Calculated properties

L10 AuCu (P4/mmm), Ag substituting for Au, 1 in 16
functional: LDA
remark: doubtful: it includes the strain energy of another functional's geometry
substitution energy: 0.24 eV

monoclinic Ba₂ThCu₂Se₅ (C2/m), V_{Cu}[0] defect, supercell of 30 atoms
functional: r2SCAN
mean outward shift of the defect site's first shell of neighbours: 0.072 Å
largest shift of a host atom: 0.135 Å

hexagonal Ba₂SrCl₆ (P6̄2m), S_{Cl} defect (12-fold site), 8.33% S-doped
functional: TASK
net spin moment of the cell: 1 μB
largest spin moment on one atom: 0.468 μB

CoNiAuCuN (Pmmm)
functional: LDA
magnetic moment: 0.23 μB per atom

monoclinic BaCu₂O₃ (P2/m)
functional: MACE-MPA-0 (machine-learned potential)
volume: 15.5 Å³ per atom

tetragonal Dy₂CuGa (P4/mmm)
functional: r2SCAN
remark: not the ground state
magnetic moment: 2.47 μB per atom

triclinic KHSe₃ (P1̄), (100) facet, 18.9-Å-thick slab
functional: HSE06
electron affinity: 3.58 eV

cubic RhIn₂ (Fm3̄m), (311) facet, 11.4-Å-thick slab
functional: mBEEF
remark: doubtful: it includes the strain energy of another functional's geometry
surface energy: 1.15 J/m²

tetragonal ordered MnAu₅Al₀.₅In₀.₅ (I4/mmm)
functional: LDA
density of states within about 0.4 eV of the Fermi level: 0.479 states/eV per atom
spin polarisation near the Fermi level: -34.64 %
largest spin moment on one atom: 4.011 μB

triclinic Co₂NiPd₂Pt₅Cu₆ (P1)
functional: r2SCAN
remark: doubtful: the run may have ended in a false, metastable or unconverged electronic or spin state
energy of mixing from Co2Ni3Pt5Cu6 and Co2Pd3Pt5Cu6 in the P1 structure: 14.15 meV/atom

monoclinic ordered W₀.₂₅Mo₀.₇₅S₀.₅Se₁.₅ (Pm)
functional: r2SCAN
calculated widest gap near the Fermi level: 1.010 eV
calculated gap between filled and empty levels: 1.010 eV

tetragonal K₃NO₃ (I4cm), Cl_{O} defect (6-fold site), 1-in-12 replacement
functional: AM05
net spin moment of the cell: 0.998 μB
largest spin moment on one atom: 0.201 μB

trigonal Na₆OTe₂ (P3̄m1), (101̄0) facet, 5.9-Å-thick slab
functional: HSE06
calculated band gap: 1.53 eV

cubic Ir₄InSe₈ (F4̄3m), (001) facet, 5.3-Å-thick slab
functional: HSE06
calculated band gap: 0.00 eV

Pb4SnSe4Te (R-3m), (11-20) surface, 4.3 Å film
functional: r2SCAN
mean distance to the nearest neighbour: 2.827 Å
distance between the film's outermost nuclei: 2.289 Å
shortest distance between two atoms: 2.737 Å

tetragonal AuIn₈ (I4/mmm), (101) facet, 8.2-Å-thick slab
functional: r2SCAN
calculated band gap: 0.00 eV